Simulation summary

La2ZrIr4Ge3 (space group P-4m2) by DFT-r2SCAN => ρλ product along the least favorable axis 40.7 ×10⁻¹⁶ Ω m²